Be2Li2RbH7 [Pnma] by r2SCAN → bandgap (r2SCAN, SOC not included) 4.73 eV
WTaKO6 [Ima2] by r2SCAN → bandgap (r2SCAN, SOC not included) 3.74 eV
ZrSe3 [P21/m] by r2SCAN → bandgap (r2SCAN, SOC not included) 0.62 eV [experiment: optical gap 1.25 eV (ZrSe3 type)]
CuYCaS3 [Pnma] by r2SCAN → bandgap (r2SCAN, SOC not included) 1.52 eV
VTaBaO6 [P3] by r2SCAN → bandgap (r2SCAN, SOC not included) 2.91 eV
C4H4O4Br2 [C2/c] by r2SCAN → bandgap (r2SCAN, SOC not included) 4.04 eV
Cd(NO3)(OH)·H2O [Pbca] by r2SCAN → bandgap (r2SCAN, SOC not included) 3.82 eV
InSb(P2O7)2 [Pna21] by r2SCAN → bandgap (r2SCAN, SOC not included) 4.15 eV